[r²SCAN] O-site N near the a-SiO₂/a-InGaZnO₄ interface, 1.3 Å from interface 1 on the amorphous InGaZnO₄ side (remark: one site in one model; a metastable level in HSE06; the glass itself may hold the carrier; includes a wider rearrangement of the stack; a lower state of another sort isn't counted; an unsure charge correction; the same calculation in HSE06 missed its lab check): thermodynamic charge-state transition energy (+5/+4) measured from the valence band top of amorphous InGaZnO₄ = 0.92 eV
[HISS] Ga-site Cu near the a-Al₂O₃/a-InGaZnO₄ interface, d = 0.5 Å from interface 2 into a-InGaZnO₄, local coordination 5 × O (remark: one site in one model): thermodynamic charge-state transition energy (0/-1) measured from the valence band top of amorphous InGaZnO₄ = 1.56 eV
[r²SCAN] Sn on Ga's site with added F near the interface of amorphous HfO2 on amorphous InGaZnO4, 1.1 Å into the amorphous InGaZnO4 from interface 1 (remark: one site in one model; the glass itself may hold the carrier; the passivant doesn't stay bonded at the defect; includes a wider rearrangement of the stack; involves a charge at which the stack's own anions bond to each other; the same calculation in HSE06 missed its lab check): thermodynamic charge-state transition energy (+2/0) measured from the valence band top of amorphous InGaZnO₄ = 0.74 eV